{"compound": "monoclinic zirconia", "system": "F_O–Ga_Zr pair, charge 0, on the O site with 3 Zr at 2.05 to 2.16 Å, atom: Zr with 6 O at 2.04 to 2.25 Å and 1 F at 2.19 Å, 2.2 Å from the defect", "method": "r²SCAN ΔSCF", "remark": "such values missed their lab check, which had only other elements", "Zr 3d XPS chemical shift relative to the defect-free host [eV]": 0.28, "initial-state contribution to the Zr 3d core-level shift relative to the perfect crystal [eV]": 0.26, "final-state contribution to the Zr 3d core-level shift relative to the perfect crystal [eV]": 0.02}
{"compound": "o-Hf₀.₅Zr₀.₅O₂(100)/a-SiO₂ heterostructure", "system": "Zr atom (bonded to 6 O at 2.07 to 2.59 Å; 2.0 Å from the defect's centre; 6.1 Å into the orthorhombic Hf0.5Zr0.5O2 from the interface) at an O vacancy (charge -2; 4.5 Å into the orthorhombic Hf0.5Zr0.5O2 from the interface) in a stack", "method": "r²SCAN ΔSCF on HSE06 geometries", "remark": "atoms' shifts narrowly missed their lab check; one small model of the interface; the alloy is an ordered stand-in", "Zr 3d core-level binding-energy shift relative to the mean line inside the defect-free orthorhombic Hf₀.₅Zr₀.₅O₂ [eV]": -2.25}